monoclinic ZrO2 [P2_1/c, no. 14], barium dopant on a zirconium site, charge -1, spin 1/2, about C1 symmetry, nucleus: Zr with 7 O at 2.01 to 2.74 Å, 2.74 Å from the atom with the most spin by PBEsol on HSE06 geometries (remark: this charge is never the stable one; the isotropic part lacks core polarization) => axial hyperfine parameter b of ⁹¹Zr (defined by A∥ = a + 2b) 0.21 MHz
ordered Hf0.5Zr0.5O2 [Pc, no. 7], defect pair of a scandium dopant on a hafnium site and a gallium dopant on a hafnium site, polar orthorhombic phase, Hf and Zr in alternate (001) planes, charge -1, spin 1/2, about C1 symmetry, nucleus: Zr with 7 O at 2.02 to 2.34 Å, 2.34 Å from the atom with the most spin by hybrid DFT (HSE06) (remark: this charge is never the stable one; the isotropic part lacks core polarization) => axial hyperfine parameter b of ⁹¹Zr (defined by A∥ = a + 2b) -0.34 MHz